Task: estimate the PBEsol result for IrAgTe4 [P21/c].
Answer: lattice parameter a 6.739 Å, b-axis length 6.590 Å, unit-cell edge length c 6.593 Å, theoretical density 9.198 g/cm^3, average nearest-neighbour interatomic distance 2.671 Å and lattice angle β of the conventional cell 92.00 deg

Task: estimate the r2SCAN result for the (11-20) surface plane of ordered CdSe0.5Te0.5 [P3m1, trigonal] (4.5 Å thick layer).
Answer: surface energy σ 0.23 J m-2

Q: What does r2SCAN give for P substituting for S (site 1 of 3) in Cd5BeS3Se3 [P3m1] (1 in 12)?
A: The lattice parameter a is 4.116 Å, the unit-cell edge length c is 20.55 Å, the average distance from the impurity site to the 4 nearest atoms is 2.497 Å and the relative change in volume per atom is -0.021 %.

Task: estimate the PET-OMat-S (machine-learned potential) result for LiIr3 intermetallic [Imm2, orthorhombic].
Answer: heat of formation -0.19 eV per atom

Q: What does PBE+D3(BJ) give for a sheet of VPBr [P63mc] (2 layers) (remark: doubtful)?
A: The vacuum work function is 4.12 eV.

Q: What does LDA give for the (111) surface of NiSi2 [Fm-3m] (18.7 Å film) (remark: doubtful: it includes the strain energy of another functional's geometry)?
A: The surface energy σ is 1.41 J m-2.

Task: estimate the PBE result for neutral antisite S on the Te sublattice (next to 3 Sb) in a sheet of GeSb2S2Te2 (28-atom simulation cell).
Answer: theoretical ε(lowest unoccupied) − ε(highest occupied) 0.082 eV

Task: estimate the PBEsol result for neutral antisite Si on the C sublattice (next to 3 Si and 1 Ti) in TiSiC2 [P3m1, trigonal] (36-atom simulation cell).
Answer: average outward displacement of the defect's nearest neighbors 0.317 Å and maximum change in position of a host atom 0.628 Å